- RhPdP (P4/nmm), on the lattice of RhPdAs: r²SCAN density of electronic states g(E) within roughly 0.2 eV on either side of the Fermi level 0.190 states/eV per atom, arithmetic mean of the Voigt and Reuss shear moduli 36.21 GPa, modulus of elasticity (Hill average) 96.16 GPa, elastic stiffness c11 164.5 GPa, elastic stiffness c12 92.91 GPa, elastic stiffness c13 33.05 GPa
- ruthenium nickel silicide RuNiSi (#129), on the lattice of PtNiSi: AM05+SOC density of electronic states g(E) within roughly 0.2 eV on either side of the Fermi level 1.140 states/eV per atom, max. atomic spin moment m_s 0.619 μ_B, maximum absolute local orbital moment 0.041 μ_B